When the N_i–N_i complex in 4H-carborundum [P63mc, No. 186] (4H polytype, charge -1, spin 1/2, about C1 symmetry) is calculated with DD-PBE0 on HSE06 geometries (remark: this charge is never the stable one), the combined contribution of all carbon atoms to the net spin magnetisation is 0.39 electrons, the combined contribution of all nitrogen atoms to the net spin magnetisation is 0.43 electrons and the combined contribution of all silicon atoms to the net spin magnetisation is 0.19 electrons.